Computed values

Al8C3N4 in R-3m, dilute Y solute on Al's site
functional: DFT-r2SCAN
enthalpy of solution at saturation: 1.74 eV
volume change ΔV: 12.8 Å³ per solute atom

B$_{12}$Hf in Fm$\bar{3}$m, isolated Al solute atom
functional: DFT-r2SCAN
remark: it replaces Hf
enthalpy of solution at saturation: 1.48 eV
volume change ΔV: -1.3 Å³ per solute atom

Nb$_3$Si$_2$ in P4/mbm, isolated Ti solute atom
functional: DFT-r2SCAN
remark: it replaces Nb
enthalpy of solution at saturation: -0.03 eV
volume change ΔV: -1.6 Å³ per solute atom

B27 SiTi, isolated Sb solute atom
functional: DFT-r2SCAN
remark: it replaces Si
enthalpy of solution at saturation: 1.51 eV
volume change ΔV: 10.6 Å³ per solute atom

Sc$_5$Si$_3$ in P6$_3$/mcm, isolated Cu solute atom
functional: DFT-r2SCAN
remark: it replaces Si
enthalpy of solution at saturation: 0.48 eV
volume change ΔV: 0.1 Å³ per solute atom

Heusler Co2MnSi in Fm-3m, dilute Zn solute
functional: DFT-r2SCAN
remark: it replaces Mn
enthalpy of solution at saturation: 0.41 eV
volume change ΔV: -0.7 Å³ per solute atom

Pt2Si in I4/mmm, dilute Sr solute
functional: DFT-r2SCAN
remark: it replaces Si
enthalpy of solution at saturation: 3.69 eV
volume change ΔV: 21.8 Å³ per solute atom

Ba$_4$NbO$_{12}$Rh$_3$ in R$\bar{3}$m, isolated Sc solute atom
functional: DFT-r2SCAN
remark: it replaces Nb
enthalpy of solution at saturation: -0.15 eV
volume change ΔV: 2.2 Å³ per solute atom

BSi$_2$Ti$_6$ in P$\bar{6}$2m, isolated Al solute atom
functional: DFT-r2SCAN
remark: it replaces Si
enthalpy of solution at saturation: 0.43 eV
volume change ΔV: 4.3 Å³ per solute atom

B$_2$IrV$_2$ in Pnnm, isolated Si solute atom
functional: DFT-r2SCAN
remark: it replaces Ir
enthalpy of solution at saturation: 1.28 eV
volume change ΔV: -2.8 Å³ per solute atom

AlNZr$_3$ in Cmcm, dilute O replacing N (ON)
functional: DFT-r2SCAN
enthalpy of solution at saturation: -0.07 eV
volume change ΔV: -0.8 Å³ per solute atom

YB6 in Pm-3m, dilute Fe solute
functional: DFT-r2SCAN
remark: it replaces Y
enthalpy of solution at saturation: 1.73 eV
volume change ΔV: 3.6 Å³ per solute atom
magnetic moment of the solute atom: 2.8 Bohr magnetons

Ti6C2O in P42/mnm, dilute Si solute
functional: DFT-r2SCAN
remark: it replaces C
enthalpy of solution at saturation: 2.97 eV
volume change ΔV: 15.2 Å³ per solute atom

Si$_4$Y$_5$ in Pnma, isolated Ca solute atom
functional: DFT-r2SCAN
remark: it replaces Y
enthalpy of solution at saturation: 0.02 eV
volume change ΔV: 0.8 Å³ per solute atom

ordered NiGe$_{0.5}$Si$_{0.5}$ in P2$_1$/m, isolated Ag solute atom
functional: DFT-r2SCAN
remark: it replaces Ge
enthalpy of solution at saturation: 1.18 eV
volume change ΔV: 3.0 Å³ per solute atom

RhZr in Pnma, isolated Al solute atom
functional: DFT-r2SCAN
remark: it replaces Zr
enthalpy of solution at saturation: 0.80 eV
volume change ΔV: -7.0 Å³ per solute atom